Computed values

| Compound | System | Method | Remark | Result |
|---|---|---|---|---|
| Ni(110) surface carrying 11.8 adsorbed hydrogen atoms per nm², with no termination before adsorption | periodic surface cell, 0.68 nm² in area | r2SCAN+rVV10 | from a provisional projection; its electronic state is in doubt | mean ICOHP of the intact Ni–Ni back bonds before modification, for surface Ni bonded to 1 H of the added atoms -1.05 eV; ⟨ICOHP⟩ of intact Ni–Ni backbonds, after modification, surface Ni with 1 added H -0.98 eV |
| F/NiAl(110) with 8.7 F atoms nm⁻² adsorbed on the originally clean surface | periodic surface cell, 0.92 nm² in area | r2SCAN+rVV10 | a rebuilt layer, which a real surface needn't reach; from a provisional projection | average ICOHP of uncleaved aluminum–nickel back bonds before the surface is modified (raised surface Al with 2 added F attached) -1.42 eV; mean ICOHP per surviving Al–Ni back bond on the modified surface (lifted surface Al bonded to 2 of the added F atoms) -2.43 eV |